First-principles data

MnO4 (P2/m), spins alternating (100) planes | rev-vdW-DF2+SOC | density of states within about 0.4 eV of the Fermi level: 0.689 states/eV per atom | largest spin moment on one atom: 1.088 μB | largest orbital moment on one atom, in size: 0.019 μB | energy relative to the ferromagnetic start: 36.25 meV per Mn atom
Sr4In2Zn6Sn3Ge5 (Fmm2, orthorhombic), lattice parameters set to Sr4In2Au6Sn3Ge5 values | r2SCAN+SOC (remark: doubtful) | density of states within about 0.4 eV of the Fermi level: 0.284 states/eV per atom
CuZn7 (R-3m) | PBEsol | density of states within about 0.4 eV of the Fermi level: 0.276 states/eV per atom
Sc2Re2BC2 (P1, triclinic) | OFR2 | density of states within about 0.4 eV of the Fermi level: 0.398 states/eV per atom
MgCdY6Al4 (P4/mmm, tetragonal) | PBEsol | density of states within about 0.4 eV of the Fermi level: 0.585 states/eV per atom | shear modulus (Hill average): 33.09 GPa | Young's modulus (Hill average): 84.29 GPa | elastic constant C11: 81.25 GPa | elastic constant C12: 49.85 GPa | elastic constant C13: 55.19 GPa
L12 PtNi3, spin-unpolarized | HSE06 | density of states within about 0.4 eV of the Fermi level: 0.950 states/eV per atom
Pt4Ni3Sn (I4/mmm), spins ferromagnetic | PBEsol | density of states within about 0.4 eV of the Fermi level: 1.202 states/eV per atom | spin polarisation near the Fermi level: -31.31 % | largest spin moment on one atom: 0.571 μB | shear modulus (Hill average): 77.22 GPa | Young's modulus (Hill average): 208.7 GPa | elastic constant C11: 321.7 GPa
Ti7In4 (R-3m, rhombohedral), ε = +1% along [0001], all other strain components zero | PBEsol | density of states within about 0.4 eV of the Fermi level: 1.340 states/eV per atom | spin polarisation near the Fermi level: -3.32 % | energy relative to the unstrained cell: 0.810 meV/atom | uniaxial stress, positive in tension: 2.073 GPa
La8Bi2Te4SeS (C2/m, monoclinic) | r²SCAN | density of states within about 0.4 eV of the Fermi level: 0.535 states/eV per atom | shear modulus (Hill average): 30.72 GPa | Young's modulus (Hill average): 78.54 GPa | Poisson's ratio (Hill average): 0.278 | longitudinal speed of sound in a polycrystal: 3.854 km/s | transverse speed of sound in a polycrystal: 2.136 km/s
Ir2HgGa (Fm-3m) | LAK (remark: doubtful) | density of states within about 0.4 eV of the Fermi level: 0.337 states/eV per atom
MgPt2Si2 (Cmcm, orthorhombic), lattice parameters set to MgNi2Si2 values | PBEsol | density of states within about 0.4 eV of the Fermi level: 0.269 states/eV per atom
Pd3TaTeSe7 (Pm, monoclinic), +2.4% axial strain in the [001] direction | r2SCAN+D3(BJ) | density of states within about 0.4 eV of the Fermi level: 0.364 states/eV per atom
WRu6Si5 (Cmmm, orthorhombic) | PBEsol | density of states within about 0.4 eV of the Fermi level: 0.675 states/eV per atom | shear modulus (Hill average): 91.53 GPa | Young's modulus (Hill average): 247.2 GPa | Poisson's ratio (Hill average): 0.350 | longitudinal speed of sound in a polycrystal: 6.293 km/s | transverse speed of sound in a polycrystal: 3.021 km/s
Hf3Co6B3Si2Ge (Fmm2), -1.5% biaxial strain in the (001) plane | r2SCAN+rVV10+SOC | density of states within about 0.4 eV of the Fermi level: 0.433 states/eV per atom | energy relative to the unstrained cell: 6.944 meV/atom | mean in-plane stress, positive in tension: -6.535 GPa
Sc3As2Bi (P63/mmc), on the lattice of Sc3P2Bi | PBEsol | density of states within about 0.4 eV of the Fermi level: 0.357 states/eV per atom
inverse spinel iron(II,III) oxide, ε = +2% along [110], all other strain components zero | PBEsol | density of states within about 0.4 eV of the Fermi level: 0.517 states/eV per atom | spin polarisation near the Fermi level: -70.04 % | largest spin moment on one atom: 3.523 μB | energy relative to the unstrained cell: 3.070 meV/atom | uniaxial stress, positive in tension: 5.163 GPa; vs expt.: unstrained Fe3O4 (Fd-3m): ordered moment 3.82 μB (for Fe, A site, polarized neutron diffraction)
NbW3SSe7 (P3m1, trigonal) | HSE06+D3(BJ) | density of states within about 0.4 eV of the Fermi level: 0.167 states/eV per atom
Rh5RuAl6 (Cmmm, orthorhombic) | r²SCAN | density of states within about 0.4 eV of the Fermi level: 0.164 states/eV per atom | shear modulus (Hill average): 128.3 GPa | Young's modulus (Hill average): 321.6 GPa | Poisson's ratio (Hill average): 0.253 | longitudinal speed of sound in a polycrystal: 6.895 km/s | transverse speed of sound in a polycrystal: 3.964 km/s
Lu4CSeS (Imma, orthorhombic), lattice parameters set to Y4CSeS values | PBEsol | density of states within about 0.4 eV of the Fermi level: 0.529 states/eV per atom
HfTaTi2O8 (C2/m), +3% biaxial strain in the (001) plane | PBEsol | density of states within about 0.4 eV of the Fermi level: 0.497 states/eV per atom | spin polarisation near the Fermi level: 49.75 % | largest spin moment on one atom: 0.375 μB | energy relative to the unstrained cell: 18.84 meV/atom | mean in-plane stress, positive in tension: 9.163 GPa
Ga2Al4As3N3 (P3m1) | TASK | density of states within about 0.4 eV of the Fermi level: 0.038 states/eV per atom
Ba3Sc2Cr2As2O5 (I4/mmm, tetragonal), ε_biax = -2% in the (100) plane | r²SCAN | density of states within about 0.4 eV of the Fermi level: 0.263 states/eV per atom | largest spin moment on one atom: 3.418 μB | energy relative to the unstrained cell: 5.425 meV/atom | mean in-plane stress, positive in tension: -2.470 GPa
TiNb3SSe7 (P3m1) | rVV10 | density of states within about 0.4 eV of the Fermi level: 0.536 states/eV per atom
Ta7Pd6 (R-3m), on the lattice of Ta7Ni6 | HSE06 | density of states within about 0.4 eV of the Fermi level: 0.610 states/eV per atom